The neutral bismuth vacancy in a sheet of Bi2Sb2S3Te3 (20-atom simulation cell, with respect to the elemental phases) was studied in DFT (PBEsol) (remark: doubtful), where its formation energy equals 2.54 eV.
Within DFT (PBEsol), neutral zinc on the bismuth site in hexagonal Sc6ZnBi2 in P-62m, no. 189 (27-atom simulation cell) is found to have a density of states within about 0.4 eV of the Fermi level of 1.407 states/eV per atom.
Within DFT (r2SCAN), Ta2CoSi2 in C2/m is found to have a formation energy of -0.60 eV per atom.
Within vdW-DF-cx, a substitutional nickel impurity at the lithium site in CsCl-type LiPb (with 12.5% nickel) (remark: doubtful) is found to have a density of states within about 0.4 eV of the Fermi level of 0.446 states/eV per atom.
Within DFT (r2SCAN), tetragonal Pd4Ag5 in I4/mmm, no. 139 is found to have a lattice constant a of 8.511 Å, a lattice constant c of 4.022 Å, a density of 11.00 g/cm³, a mean distance to the nearest neighbour of 2.819 Å and a mean distance from Ag to its 12 nearest neighbours of 2.843 Å.
Within DFT (r2SCAN), the (001) surface of CdGa2GeO6 in C2/c (10.5 Å film) is found to have a surface energy of 1.08 J/m².
Within PET-MAD-S 1.6 (machine-learned potential), a substitutional silicon impurity at the aluminum site (next to 5 Al, 2 Rh and 2 Ti) in tetragonal Ti2RhCuAl8 in P4/mmm, no. 123 (1 of 16 replaced) is found to have a substitution energy of -0.02 eV.
RhZn2Al6 in P-62m was studied in MACE-MPA-0 (machine-learned potential), where its shear modulus (Hill average) equals 30.07 GPa, its Young's modulus (Hill average) equals 80.86 GPa, its elastic constant C11 equals 152.9 GPa, its elastic constant C12 equals 75.42 GPa, its elastic constant C13 equals 67.54 GPa and its elastic constant C33 equals 89.81 GPa.
A (1 0 0) slab of tetragonal Mg7Sn in I4/mmm, no. 139 (film thickness 11.2 Å) was studied in hybrid DFT (HSE06), where its calculated band gap equals 0.00 eV.
The (001) surface of Ta2Cr in I4/mmm (14.5 Å film) was studied in HISS, where its density of states within about 0.2 eV of the Fermi level equals 0.536 states/eV per atom.
tetragonal La3AuGa2 in P4/mmm, no. 123 was studied in DFT (r2SCAN), where its lattice constant a equals 3.703 Å, its lattice constant c equals 11.74 Å, its density equals 7.771 g/cm³, its mean distance to the nearest neighbour equals 3.260 Å and its shortest distance between two atoms equals 3.251 Å.
monoclinic MgSbSe2Br in C2/m, no. 12 was studied in hybrid DFT (HSE06), where its shortest distance between two atoms equals 2.586 Å.
Within TM, the (11-20) surface of LuScO3 in P63/mmc (5.3 Å film) (remark: doubtful: it includes the strain energy of another functional's geometry) is found to have a surface energy of 1.61 J/m².
A substitutional selenium impurity at the sulfur site (next to 1 Ga and 3 Rh) in orthorhombic Rh5GaS8 in F222, no. 22 (1 of 16 replaced) was studied in DFT (PBEsol), where its density of states within about 0.4 eV of the Fermi level equals 0.428 states/eV per atom.
Within MACE-MPA-0+D3(BJ) (machine-learned potential), a (1 0 0) slab of tetragonal Ba3Sn2 in P43212, no. 96 (film thickness 13.1 Å) is found to have a surface energy of 0.62 J/m².
Within r2SCAN+rVV10, Te substituting for As in In2Al2P3As in Fmm2 (1 in 4) (remark: doubtful: it includes the strain energy of another functional's geometry) is found to have a substitution energy of 1.31 eV.
Within r2SCAN+D3(BJ), a freestanding sheet of monoclinic Sn2S3Se in Cm, no. 8 (2L) is found to have a mean distance to the nearest neighbour of 2.592 Å, a height between the outermost atoms of 9.134 Å and a mean spacing of the layers of 6.058 Å.
A substitutional lead impurity at the germanium site in monoclinic GeCu2O4 in C2/c, no. 15 (1 of 4 replaced) was studied in BEEF-vdW (remark: doubtful: it includes the strain energy of another functional's geometry), where its substitution energy equals 2.46 eV.
A (1 0 1) slab of tetragonal Hf3RuCu2 in P4/mmm, no. 123 (film thickness 9.1 Å) was studied in DFT (r2SCAN), where its surface energy equals 2.27 J/m².
The neutral silicon vacancy (site 1 of 7) in orthorhombic Si13C in Imm2, no. 44 (28-atom supercell, C-rich conditions) was studied in DFT (r2SCAN), where its formation energy equals 2.48 eV.
Within v2-sregTM, the (001) surface of MgScPt in Pnma (12.4 Å film) is found to have a work function of 3.48 eV.
Within hybrid DFT (HSE06), monoclinic SnGeO2 in Pc, no. 7 (remark: doubtful: it includes the strain energy of another functional's geometry) is found to have an energy of mixing from GeO and SnO in the Pca21 structure of -11.67 meV/atom.
Within LDA+SOC, Cu5Hg2Ga in Fmmm is found to have a volume of 13.4 Å³ per atom.
Within HISS, a (10-10) slab of trigonal Ta4Nb5 in P-3m1, no. 164 (film thickness 8.0 Å) is found to have a density of states within about 0.2 eV of the Fermi level of 0.936 states/eV per atom.